First-principles data

crystal; system; functional; remark; average bond length between S in the second atomic layer and its host neighbors [Å]; mean S-host bond length, fourth atomic layer [Å]
chlorine-terminated Ge(110) surface; neutral S atom on Ge's site, 1.36 nm² cell; r²SCAN+rVV10; "includes a rearrangement of the surface; includes the strain of a crowded layer"; 2.40; 2.38